formula  case  functional  remark  result
a-HfO₂ surface, F surface density 6.7 nm⁻²  reaction Hf* + 4 F* + 2 SiI4(g) → Hf vacancy + HfF2I2(g) + 2 SiFI3(g) at a top Hf atom (originally bonded to 5 F and 1 O), surface area of 1.19 nm² per cell  ωB97M-V//r²SCAN+rVV10  r2SCAN+rVV10 missed its lab check on which materials etch; one patch of a glass that a learned potential made; the surface is metastable, as it has a lower form  net reaction energy per atom removed 4.00 eV
gas-phase electron-impact dissociative ionization e + GeF₂(OH) → GeF(OH)⁺ + F + 2e  -  r²SCAN-D4//ωB97X-D3(BJ)  not checked against measurements  thermochemical threshold at 0 K 13.54 eV
AsH₃ adsorbate on the clean (0001) surface of ruthenium  associative (non-dissociative) adsorption at 0.99 nm⁻²  RPBE  at best metastable, as a reacted form is lower in r2SCAN+rVV10  minimum As-Ru distance between adsorbate As and surface Ru 2.47 Å
gaseous Mo(OH)4  name: tetrahydroxomolybdenum  ωB97M-V//ωB97X-D3(BJ)  -  energy change of the cation on relaxation from the neutral geometry -0.96 eV
H₃PO₄-promoted aqueous-phase hydrolysis of the Si-O linkage in the Si(OH)F₂-OSiH₃ cluster representing SiO₂  3 additional explicit water molecules, 1 M etchant, associative mechanism  DLPNO-CCSD(T)/CBS//B3LYP-D4 plus ωB97M-V/SMD solvation  this method missed its lab check  maximum Gibbs energy rise from the reactants or any minimum to a later transition state at 25 °C 73.1 kJ/mol; log10 of the Eyring rate constant per bond (s⁻¹) at 25 °C and 1 M etchant 0.0
an isolated pair of neutral Cr and In atoms  lowest electronic state found, head-on collision, by centre-of-mass energy  scalar-relativistic r²SCAN  not checked against measurements  distance of closest approach r0 at E = 1 eV 2.095 Å; distance of closest approach r0 at E = 3 eV 1.924 Å; distance of closest approach r0 at E = 10 eV 1.669 Å; distance of closest approach r0 at E = 30 eV 1.401 Å; distance of closest approach r0 at E = 100 eV 1.104 Å; distance of closest approach r0 at E = 300 eV 0.838 Å
Rh(CH₃NC(CH₃)NCH₂) fragment adsorbed on the (110) surface of RhAl terminated by both aluminum and rhodium  -  rev-vdW-DF2  -  nearest surface Al distance from adsorbate Rh 2.37 Å; shortest adsorbate-surface Rh-Rh bond length 2.76 Å; nearest surface Rh distance from adsorbate N 2.13 Å; nearest surface Al distance from adsorbate N 1.95 Å; Rh–C bond distance in the adsorbate 2.06 Å; longest C-N bond length in the adsorbate 1.46 Å
decomposition of adsorbed Al(acac)(CH₃CH(CH₂)CH₃)2 to adsorbed Al(CH₃CH(CH₂)CH₃)2 and adsorbed acetylacetonate on the Al/Co-terminated (110) surface of CoAl  acac: acetylacetonate  r²SCAN+rVV10//rev-vdW-DF2  the same calculation in rev-vdW-DF2 missed its lab check; the program warned about an electronic state; DFT didn't follow the whole path; the slab's lower magnetic state isn't used  activation energy from the adsorbed reactant 1.05 eV; ETS − E(gas-phase reactant) -1.31 eV
adsorbed AlCl₂F on the Al-terminated γ-TiAl(110) surface  -  detailed balance with unit sticking on RPBE//rev-vdW-DF2  the same calculation in rev-vdW-DF2 missed its lab check on binding energies  log10 k_des (s⁻¹) at 200 °C 3.0; log10 k_des (s⁻¹) at 300 °C 5.4; log10 k_des (s⁻¹) at 400 °C 7.1
Hf(OiPr)4 adsorbed on bare β-Mo2N(001)  associative (non-dissociative) adsorption at 0.69 nm⁻²  r²SCAN+rVV10  this method missed its lab check; counts from the monomer, though the vapour can be largely dimers; the surface is metastable, as it has a lower form  adsorption energy E_ads (negative = exothermic) -4.82 eV
the gas-phase dissociative ionization e⁻ + PEt2 → PEt⁺ + C2H5 + 2 e⁻  -  r²SCAN-D4//ωB97X-D3(BJ)  not checked against measurements  thermochemical threshold at 0 K 10.67 eV
bare TiN(100)  tetrakis(dimethylamido)hafnium adsorbed on a full inhibitor layer of acetic acid (bound by AcOH → C2H3O2* + ½ H2; 5.6 per nm²), less one molecule per cell,, 1.78 nm² cell  transition-state theory on r²SCAN+rVV10  not checked against measurements; its electronic state is in doubt; with estimated vibrations  activation energy for molecular desorption from the Arrhenius equation at 250 °C 1.10 eV; log10 of the prefactor of molecular desorption in s⁻¹ at 250 °C 19.1; decadic logarithm of the molecular desorption rate constant in s⁻¹ at 150 °C 5.9; decadic logarithm of the molecular desorption rate constant in s⁻¹ at 250 °C 8.5; decadic logarithm of the molecular desorption rate constant in s⁻¹ at 350 °C 10.2